DFT results

We ran PBE+D3 on AgCuKI₃ [Pmm2] and found that its compression modulus is 24 GPa.
We ran DFT-PBE on ordered CuAl₀.₅Ga₀.₅O₂ [P3̄m1] and found that its compression modulus is 159 GPa.